Q: What does DFT (PBEsol) give for Au_Si (10-fold site) in pentatantalum trisilicide [Fmmm] (1 out of 12)?
A: The density of states within about 0.4 eV of the Fermi level is 0.323 states/eV per atom.

Task: estimate the DFT (r2SCAN) result for neutral Vac_La (3-fold site) in LaB2C [R-3m] (48-site supercell).
Answer: density of states within about 0.4 eV of the Fermi level 0.282 states/eV per atom

Task: estimate the WC result for dihafnium silicide [I4/mcm].
Answer: density of states within about 0.4 eV of the Fermi level 0.467 states/eV per atom

Task: estimate the DFT (PBEsol) result for Fe substituting for Pt (site 2 of 4) in PtSeTe [P3m1] (6.25% Fe).
Answer: density of states within about 0.4 eV of the Fermi level 0.381 states/eV per atom, net spin moment of the cell 0.000 μB and largest spin moment on one atom 0.000 μB